DFT results

Within HSE, LaZrAs (space group P4/nmm) is found to have a theoretical band gap of 0.0 eV.
Within HSE, a (110) slab of L21 HfNi2Sn (6.6 Å slab) is found to have a work function of 4.2 eV.
rhombohedral CsCd2BO3Cl2 (space group R32) was studied in GGA-PBEsol, where its bulk modulus equals 24 GPa.
A (100) slab of tetragonal Ta8Pt (space group I4/mmm) (14.4 Å slab) was studied in GGA-PBEsol, where its density of states within about 0.2 eV of the Fermi level equals 0.920 states/eV per atom.